DFT (LDA) run on Ti3Nb3C2 in Pmm2 finished: computed band gap = 0.00 eV
HSEsol run on VRb2F2Cl4 in C2/m, (110) surface, 11.2 Å thick film finished: computed band gap = 3.08 eV
LDA (VWN) run on NbMoS2Se2 in C2/m finished: computed band gap = 0.00 eV
PBEsol+DMFT run on InAgTi in C2/m finished: computed band gap = 0.00 eV
hybrid DFT (HSE06) run on Al2NiPtTi2 in P-6m2, (11-20) surface, 6.5 Å thick film finished: computed band gap = 0.00 eV
hybrid DFT (HSE06) run on RbBS2 in R-3c, (11-20) surface, 7.9 Å film finished: computed band gap = 3.70 eV
DFT (r2SCAN) run on In4AlAs5 in Cm finished: computed band gap = 0.48 eV
HISS run on SrMg2Ir2, (100) film, about 11 Å thick (on the ordered crystal's own axes) finished: computed band gap = 0.00 eV
hybrid DFT (HSE06) run on La2Sb in P4/nmm finished: computed band gap = 0.00 eV [experiment: La2Sb (I4/mmm): band gap 0 eV (a metal, no gap)]
LAK run on TiHfSi2 in C2 finished: computed band gap = 0.00 eV
HISS run on Ni3Ge2 in R-3m, (0001) surface, 6.1 Å thick film finished: computed band gap = 0.00 eV
hybrid DFT (HSE06) run on AgFeKF6 in C2, (100) surface, 5.9 Å thick film finished: computed band gap = 3.09 eV
DFT-PBEsol run on Al4Ga8AsPSb10 in Cm finished: computed band gap = 0.00 eV
HSEsol run on MgAu7Al2 in I4/mmm finished: computed band gap = 0.00 eV
DFT (r2SCAN) run on Ba2PtPd, (100) film, about 11 Å thick (on the ordered crystal's own axes), with Au for the outermost Pd finished: computed band gap = 0.00 eV
DFT (LDA) run on ScSe2, (001)-oriented film, roughly 10 angstroms thick finished: computed band gap = 0.79 eV